First-principles data

formula	space group	functional	calculated absorption onset energy minus bandgap [eV]	threshold energy for direct absorption of 10 per micrometer [eV]	direct absorption coefficient at 589 nm [per μm]	maximum theoretical PV efficiency for a 0.5-micrometer-thick absorber (direct absorption only) [%]
Bi₂AgSbS₆	R3	r²SCAN+rVV10 shifted to the HSE06 gap	0.18	2.41	7.6	27.4